First-principles data

| Formula | Space group | Case | Functional | Remark | Result |
|---|---|---|---|---|---|
| NbAs | I41md | Cu at infinite dilution | r2SCAN | it replaces Nb | heat of solution at saturation 2.15 eV; change of volume 0.1 Å³ per solute atom |
| Ru2Y5 | C2/c | Zn at infinite dilution | r2SCAN | it replaces Ru | heat of solution at saturation 0.36 eV; change of volume 6.3 Å³ per solute atom |
| NaCl-type ErP | - | S at infinite dilution | r2SCAN | it replaces P | heat of solution at saturation -0.23 eV; change of volume -2.9 Å³ per solute atom |
| Ti3AlN | Pm-3m | dilute O solute on N's site | r2SCAN | - | heat of solution at saturation 0.40 eV; change of volume -0.4 Å³ per solute atom |
| In2PdCa | Cmcm | Mn at infinite dilution | r2SCAN | it replaces In | heat of solution at saturation 0.27 eV; change of volume -3.3 Å³ per solute atom; solute moment 4.3 μB |
| Nb2CS MAX phase | P63/mmc | dilute Sn solute | r2SCAN | it replaces S | heat of solution at saturation 1.47 eV; change of volume 7.9 Å³ per solute atom |
| Ga2CoZr6 | P-62m | Mn at infinite dilution | r2SCAN | it replaces Ga | heat of solution at saturation 0.28 eV; change of volume 0.3 Å³ per solute atom; solute moment -3.8 μB |
| yuanjiangite (SnAu) | - | Sc at infinite dilution | r2SCAN | it replaces Sn | heat of solution at saturation 0.95 eV; change of volume -4.3 Å³ per solute atom |
| Cr3Si-type AlMo3 | - | Cu at infinite dilution | r2SCAN | it replaces Al | heat of solution at saturation 0.51 eV; change of volume -2.1 Å³ per solute atom |
| C15 Ni2La | - | Mn at infinite dilution | r2SCAN | it replaces La | heat of solution at saturation 0.28 eV; change of volume -11.5 Å³ per solute atom; solute moment 4.3 μB |
| RuB2 | Pmmn | dilute substitutional Ti on the Ru site (Ti_Ru) | r2SCAN | - | heat of solution at saturation 1.42 eV; change of volume 0.2 Å³ per solute atom |
| L21 AlMnCo2 | - | As at infinite dilution | r2SCAN | it replaces Al | heat of solution at saturation -0.42 eV; change of volume 0.9 Å³ per solute atom |
| Ga3Zr2 | Fdd2 | Bi at infinite dilution | r2SCAN | it replaces Ga | heat of solution at saturation 0.87 eV; change of volume 11.7 Å³ per solute atom |
| Ag2CaGe2 | I4/mmm | Ga at infinite dilution | r2SCAN | it replaces Ag | heat of solution at saturation -0.06 eV; change of volume 0.0 Å³ per solute atom |
| ZrNi2Zn20 | Fd-3m | dilute Sn solute | r2SCAN | it replaces Zn | heat of solution at saturation 0.17 eV; change of volume 7.5 Å³ per solute atom |
| CoTiSi | Pnma | As at infinite dilution | r2SCAN | it replaces Si | heat of solution at saturation 0.21 eV; change of volume 1.5 Å³ per solute atom |
| eta-Fe3Mo3N | - | dilute substitutional O on the N site (O_N) | r2SCAN | - | heat of solution at saturation 1.38 eV; change of volume 0.6 Å³ per solute atom |
| anti-CdI2-type Ta2C | - | dilute substitutional Ca on the Ta site (Ca_Ta) | r2SCAN | - | heat of solution at saturation 2.91 eV; change of volume 6.7 Å³ per solute atom |
| V3GeC | Cmcm | Al at infinite dilution | r2SCAN | it replaces Ge | heat of solution at saturation 0.47 eV; change of volume 0.9 Å³ per solute atom |
| Ti3AlN4 | Pm-3m | dilute substitutional O on the N site (O_N) | r2SCAN | - | heat of solution at saturation 0.69 eV; change of volume 1.0 Å³ per solute atom |
| Co2SrGe2 | I4/mmm | Ga at infinite dilution | r2SCAN | it replaces Ge | heat of solution at saturation 0.54 eV; change of volume 0.4 Å³ per solute atom |
| Ru2GdSiC | Cmcm | Al at infinite dilution | r2SCAN | it replaces Si | heat of solution at saturation 0.18 eV; change of volume 3.3 Å³ per solute atom |
| MoTaN | P4/nmm | Ba at infinite dilution | r2SCAN | it replaces Ta | heat of solution at saturation 5.44 eV; change of volume 15.0 Å³ per solute atom |
| Mo5Ge3 | I4/mcm | P at infinite dilution | r2SCAN | it replaces Ge | heat of solution at saturation 0.58 eV; change of volume -3.2 Å³ per solute atom |